First-principles data

According to PBE0@PBE, the (010) surface of orthorhombic ordered ZnS$_{0.5}$Se$_{0.5}$ (No. 26) (13.7 Å slab) has an ionization potential of 6.81 eV.
According to PBE, the (0001) surface of trigonal Mg$_{2}$CaSb$_{2}$ (No. 164) (14.9 Å slab) has an ionization potential of 3.62 eV.
At the r²SCAN level, a free-standing 2D crystal of monoclinic MoWS$_{2}$Se$_{2}$ (No. 8) (5L) shows an ionization potential of 5.20 eV.
According to PBEsol, the (010) surface of KLiAu2S2 (Amm2) (5.9 Å film) (remark: doubtful: the cells may differ in a second way, such as a distortion that only some of them made, so their differences needn't come from the stated change) has an ionization potential of 4.76 eV.
According to PBE, the (11-20) surface of Ga4P2AsSb (R3m) (4.1 Å film) has an ionization potential of 5.29 eV.
At the HSE06@PBE level, the (111) surface of diamond cubic silicon (No. 227) (d$_{slab}$ = 9.4 Å, hydrogen termination) shows an ionization potential of 5.16 eV.
According to HSE06, the (11-20) surface of trigonal InGaAsSb (No. 156) (6.5 Å slab) has an ionization potential of 5.42 eV.
At the PBE level, the (110) surface of Si3C2Ge (C2221) (13.7 Å film) shows an ionization potential of 4.72 eV.
According to LDA, a free-standing 2D crystal of triclinic lead oxalate (No. 2) (2L) has an ionization potential of 6.06 eV.
According to r2SCAN+D3(BJ)-ATM, the (010) surface of monoclinic AlGa$_{4}$InN$_{6}$ (No. 8) (14.7 Å slab) has an ionization potential of 6.21 eV.
According to LDA, a sheet of γ-GaSe (R3m) (1 layer) has an ionization potential of 5.99 eV. In the lab, GaSe (phase not stated) shows an ionisation energy of 5.4 eV.
According to PBEsol, a free-standing 2D crystal of germanium monosulfide has an ionization potential of 5.02 eV.
According to PBEsol, the (100) surface of orthorhombic AgLiF$_{2}$ (No. 31) (4.7 Å slab) has an ionization potential of 5.81 eV.
According to PBE, the (11-20) surface of rhombohedral ordered CdSe$_{0.25}$Te$_{0.75}$ (No. 160) (9.2 Å slab) has an ionization potential of 5.40 eV.
According to PBE+SOC, the (010) surface of GaAl2PAs2 (Imm2) (12.0 Å film) has an ionization potential of 5.25 eV.
According to PBE+D3, the (100) surface of In2Ga3As5 (C2) (18.5 Å film) has an ionization potential of 4.60 eV.
According to r²SCAN, the (100) surface of Rh2O3(II)-type aluminum oxide (3.5 Å slab) has an ionization potential of 6.41 eV.
According to HSE06@PBE, the (001) surface of rock-salt RbF (Fm-3m) (11.2 Å film) has an ionization potential of 7.44 eV.
At the HSE06@PBE level, the (001) surface of rocksalt silver(I) chloride (16.3 Å slab) shows an ionization potential of 6.64 eV. As measured, AgCl (Fm-3m) has an ionisation energy of 6 eV (photoemission threshold).
At the PBEsol level, the (110) surface of tetragonal HfMgN$_{2}$ (No. 122) (8.6 Å slab) shows an ionization potential of 4.00 eV.
According to LDA, a sheet of SnGeS2 (Pmc21) (4 layers) (remark: doubtful) has an ionization potential of 5.22 eV.
According to PBEsol, the (11-20) surface of AgCuBr2 (P3m1) (8.3 Å film) has an ionization potential of 5.34 eV.
At the HSE06@PBE level, a free-standing 2D crystal of monoclinic BiSb$_{5}$Se$_{3}$Te$_{6}$ (No. 8) (2L) shows an ionization potential of 5.03 eV.
At the LDA level, the (111) surface of Na2Te (Fm-3m) (16.4 Å film) shows an ionization potential of 4.31 eV.